r2SCAN+U gives YW2MoO8 (space group P2/c) an electron effective mass along b of 2.7 m_0 and an effective mass mn* for electrons 27° away from [101] of 4.3 m_0. r2SCAN meta-GGA predicts that VPt3Zn2 (space group P4/mmm) has an incompressibility of 201 GPa. r2SCAN shifted to the HSE06 gap gives AlCrSe3 (space group Pnma) a calculated excess of the optical onset over the energy gap of 0.14 eV, a photon energy hν at the 10 per micron onset of direct absorption of 2.43 eV, a linear absorption coefficient (direct transitions, 589 nm) of 1.9 per μm and a maximum theoretical PV efficiency for a 0.5-micrometer-thick absorber (direct absorption only) of 20.2 %. r2SCAN meta-GGA gives La2Au4InGa3 (space group P-4m2) an unscreened free-electron (Drude) plasma energy of 5.02 eV, a minimum unscreened plasma energy over polarizations of 4.58 eV, an energy of the lowest plasmon mode of 11.31 eV, a quasi-static Q_LSPR (−ε1/ε2) at 633 nm of 0.37, a solar energy absorption of an opaque layer of 38 % and a daylight transmittance of a 10 nm film of 31 %. r2SCAN shifted to the HSE06 gap predicts that Ca2ZnO3 (space group Immm) has a photon energy hν at the 1 per micron onset of direct absorption of 4.77 eV, a calculated excess of the optical onset over the energy gap of 0.32 eV, a photon energy hν at the 10 per micron onset of direct absorption of 5.40 eV, a linear absorption coefficient (direct transitions, 589 nm) of 0.00 per μm and a maximum theoretical PV efficiency for a 0.5-micrometer-thick absorber (direct absorption only) of 0.0 %. r2SCAN meta-GGA gives Mn3FeNi12 (space group P4/mmm) an atomic volume of 11 Å3/atom. r2SCAN meta-GGA predicts that Y3RuIr2 (space group P-3m1) has an E_f of -0.7 eV atom⁻¹. r2SCAN+rVV10 predicts that Ba2Sr3As4 (space group P21/c) has a G of 25.2 GPa, an elastic modulus of 62.7 GPa, a Poisson ratio of 0.24, a density of 4.94 g/cc, a bulk modulus −V(∂P/∂V) of 40.3 GPa and an elastic anisotropy index Aᵁ of 0.27. r2SCAN+rVV10 predicts that C8H8BrNOTe (space group C2/c) has a calculated minimum direct band gap with spin-orbit coupling of 1.47 eV. r2SCAN meta-GGA predicts that ScZrAuZn (space group Pmm2) has a worst-axis ρ0λ of 41.6 ×10⁻¹⁶ Ω m². r2SCAN meta-GGA gives Ca5Pd6Sn6 (space group Im-3m) an optical dielectric constant (real part, 633 nm) of 1.4 and an imaginary relative permittivity (2nk) at 633 nm of 21. r2SCAN meta-GGA gives FeNiPd (space group I4mm) a palladium electric field gradient (Vzz) of 3.84 ×10²¹ V/m², a Pd-site field-gradient asymmetry parameter of 0.00, a magnitude of CQ(Pd) of 61.3 MHz and a Pd NQR frequency ν_NQR (highest line) of 18.4 MHz.